Calculated properties

Cu4Mn13Al11Te32 (P-4)
functional: r2SCAN+rVV10
remark: the magnetic order is undecided
largest atomic magnetic moment: 4.36 Bohr magnetons
saturation magnetic polarisation J$_{s}$: 0.03 T
abs((N_↑ − N_↓)/(N_↑ + N_↓)) at E$_{F}$: 54 %
energy by which FM order is favored over the best competing order: -66 meV per magnetic atom

Mg2GeO4 (I-42d)
functional: r²SCAN
shear modulus G: 40 GPa
elastic modulus: 106 GPa
expt.: Mg2GeO4 (spinel, Fd-3m): shear modulus 110 GPa (single crystal, 298 K)

V$_{7}$TaO (I$\bar{4}$m2)
functional: PBEsol
bulk modulus B$_{0}$: 218 GPa

Ca2BeH2F4 (I-42m)
functional: r2SCAN+rVV10
E$_{form}$: -2.7 eV atom⁻¹

ThNa$_{2}$Br$_{6}$ (Pnnm)
functional: r2SCAN+rVV10
mean atomic volume: 33 Å^3/atom

GaPt$_{2}$SbS$_{2}$ (P2$_{1}$), gap: G0W0, wavelength: 248, thickness: 500
functional: G0W0@r2SCAN
theoretical G0W0 band gap to which the spectrum is shifted: 0.42 eV

AuPt$_{2}$Ba(10$\bar{1}$7) surface (R$\bar{3}$m)
functional: r²SCAN
specific surface energy: 0.9 J/m²

NiFe$_{3}$ (P4/mmm)
functional: r²SCAN
bulk modulus B$_{0}$: 186 GPa

Sc$_{2}$Te$_{3}$ (scandium(III) telluride) (Fddd), temperature: 600, bands: hse06, carriers: holes, doping: 19
functional: r2SCAN's bands fitted to HSE06's (with spin-orbit coupling)
band-gap energy of the bands employed, from HSE06 with spin-orbit coupling (SOC): 0.35 eV

Cu3Au3Nb2Se8 (P222)
functional: r²SCAN
mean atomic volume: 25 Å^3/atom

Mo$_{6}$SrS$_{8}$ (R$\bar{3}$)
functional: r²SCAN
E$_{form}$: -1.1 eV atom⁻¹

EuCaB$_{12}$O$_{8}$N$_{8}$ (C2), temperature: 300
functional: r²SCAN
r2SCAN BTE 4ph share of heat-carrying phonon scattering at T = 300 K: 14.4 %
phonon MFP at 50% of cumulative κ$_{L}$ at 300 K from the Boltzmann transport equation with r2SCAN: 10.2 nm

ZnCdHg$_{2}$Se$_{4}$ (P$\bar{4}$2m)
functional: r²SCAN
theoretical direct band gap: 0.27 eV

Cs$_{3}$ScB$_{2}$O$_{6}$ (P2$_{1}$)
functional: r²SCAN
bulk modulus B$_{0}$: 27 GPa

Mo$_{2}$Nb$_{2}$C$_{3}$ (C2/m)
functional: isotropic Eliashberg theory in PBEsol
superconducting transition temperature from isotropic Eliashberg theory: 5.3 K

LiCaPO$_{4}$ (lithium calcium phosphate) (P31c)
functional: PBEsol
E$_{form}$: -2.8 eV atom⁻¹